Computed values

[hybrid DFT (HSE06)] MgAl2SiN4 [Pc]: theoretical direct band gap = 5.49 eV
[r2SCAN+rVV10] NaSiO(OH)₃ [P2₁3]: magnetic moment = 0.00 μ_B/atom